DFT results

Calculations on tetragonal C₂Sn₃Y₇ in I4/mmm with r2SCAN+rVV10 yield a mean atomic volume of 25 A^3/atom.